Calculated properties

Zr₅GaSn₃ intermetallic (P6₃/mcm, #193) by DFT (r2SCAN) => vibrational free energy (50 K) 28 meV/atom, vibrational free energy (100 K) 24 meV/atom, vibrational free energy (200 K) 4 meV/atom, vibrational free energy (298 K) -28 meV/atom, vibrational free energy (600 K) -167 meV/atom, vibrational free energy (1000 K) -411 meV/atom
MgCu2-type HfMo₂ by DFT (r2SCAN) => vibrational free energy (50 K) 31 meV/atom, vibrational free energy (100 K) 27 meV/atom, vibrational free energy (200 K) 9 meV/atom, vibrational free energy (298 K) -19 meV/atom, vibrational free energy (600 K) -151 meV/atom, vibrational free energy (1000 K) -385 meV/atom
half-Heusler HoNiSb by DFT (r2SCAN) => vibrational free energy (50 K) 26 meV/atom, vibrational free energy (100 K) 21 meV/atom, vibrational free energy (200 K) 0.0 meV/atom, vibrational free energy (298 K) -33 meV/atom, vibrational free energy (600 K) -176 meV/atom, vibrational free energy (1000 K) -427 meV/atom
potassium magnesium oxide K₆MgO₄ (P6₃mc, #186) by DFT (r2SCAN) => vibrational free energy (50 K) 39 meV/atom, vibrational free energy (100 K) 36 meV/atom, vibrational free energy (200 K) 20 meV/atom, vibrational free energy (298 K) -6 meV/atom, vibrational free energy (600 K) -127 meV/atom, vibrational free energy (1000 K) -347 meV/atom
barium aluminum phosphide Ba₃Al₂P₄ (C2/c, #15) by r2SCAN+rVV10 => vibrational free energy (50 K) 36 meV/atom, vibrational free energy (100 K) 31 meV/atom, vibrational free energy (200 K) 13 meV/atom, vibrational free energy (298 K) -17 meV/atom, vibrational free energy (600 K) -147 meV/atom, vibrational free energy (1000 K) -380 meV/atom
silver chromium selenide AgCr₂Se₄ (Fd3̄m, #227) by DFT (r2SCAN) => vibrational free energy (50 K) 29 meV/atom, vibrational free energy (100 K) 24 meV/atom, vibrational free energy (200 K) 4 meV/atom, vibrational free energy (298 K) -28 meV/atom, vibrational free energy (600 K) -167 meV/atom, vibrational free energy (1000 K) -412 meV/atom
La₂CuZnAs₂O₂ (P4̄m2, #115) by DFT (r2SCAN) => vibrational free energy (50 K) 35 meV/atom, vibrational free energy (100 K) 31 meV/atom, vibrational free energy (200 K) 12 meV/atom, vibrational free energy (298 K) -17 meV/atom, vibrational free energy (600 K) -149 meV/atom, vibrational free energy (1000 K) -382 meV/atom
ZnInON (Pmc21) by DFT (r2SCAN) => vibrational free energy (50 K) 59 meV/atom, vibrational free energy (100 K) 56 meV/atom, vibrational free energy (200 K) 45 meV/atom, vibrational free energy (298 K) 25 meV/atom, vibrational free energy (600 K) -73 meV/atom, vibrational free energy (1000 K) -259 meV/atom